First-principles data

H_i near the a-Al2O3/a-InGaZn4O7 interface, 3.9 Å from interface 2 in a-InGaZn4O7, bonded to 1 O for q = +1 and to 1 In + 1 Zn for q = -1 / hybrid DFT (HSE06) (remark: one site in one model; one charge is only metastable; the glass itself may hold the carrier; includes a wider rearrangement of the stack; its depth differs with its charge; this method missed its lab check) / Fermi level above the amorphous InGaZn4O7 VBM at which charge states +1 and -1 have equal formation energy: 3.03 eV / E_c − E(+1/-1), amorphous InGaZn4O7: -0.56 eV / Fermi level above the amorphous Al2O3 VBM at which charge states +1 and -1 have equal formation energy: 3.25 eV / E_c − E(+1/-1), amorphous Al2O3: 2.19 eV
In_Hf defect near the interface between amorphous HfO2 and the amorphous InGaZn4O7 beneath it, d = 1.1 Å from interface 1 into a-HfO2, local coordination 7 × O / HISS (remark: one site in one model; the same calculation in HSE06 missed its lab check) / Fermi level above the amorphous InGaZn4O7 VBM at which charge states 0 and -1 have equal formation energy: 1.05 eV